HSE06 hybrid DFT gives Ag₂CdGeTe₄ (space group I-4) a lattice parameter a of 6.440 angstrom, a c-axis length of 12.52 angstrom, a crystallographic density D_x of 5.827 g cm⁻³, an average nearest-neighbor distance ⟨d_NN⟩ of 2.689 angstrom and a mean nearest-neighbour (NN) distance of tellurium for a coordination number of 4 of 2.766 angstrom.
HSE06 hybrid DFT predicts that Ge at the Ni position (GeNi) in Ba₃NiO₄ (space group R-3c) (on 1 of 4 sublattice sites) has an energy of substitution of -0.6 eV.